Calculations on PtSbAs [P213] with r²SCANh yield a formation energy of -0.59 eV per atom. Calculations on NiGeO4 [P2/m] (spin-unpolarized) with DFT-r2SCAN yield a formation energy of -1.27 eV per atom. Calculations on HfTaPt4 [Amm2] with DFT-r2SCAN yield a formation energy of -0.98 eV per atom. Calculations on Er2HfS5 [Pbam] with r²SCAN+rVV10 yield a formation energy of -2.14 eV per atom. With DFT-HSE06, we obtain for Cs2P4O11 [P21212] a formation energy of -2.25 eV per atom. Calculations on Zn6Mn5Ge3N14 [P3] with DFT-r2SCAN yield a formation energy of -0.24 eV per atom. Calculations on CaThSe2 [R-3m] with DFT-r2SCAN yield a formation energy of -1.94 eV per atom. With DFT-r2SCAN, we obtain for MgBe2Ti4N6 [R3m] a formation energy of -1.62 eV per atom. Calculations on Ba3Sr3Ag4Te14 [P63/m] with r²SCAN+rVV10 yield a formation energy of -1.05 eV per atom. With DFT-r2SCAN, we obtain for RuRhIrZnGa2Ge2 [Pnn2] a formation energy of -0.41 eV per atom. With DFT-r2SCAN, we obtain for KTaSi2O7 [P4bm] a formation energy of -3.01 eV per atom. With r²SCAN+rVV10, we obtain for TiCuSn [P63mc] a formation energy of -0.27 eV per atom.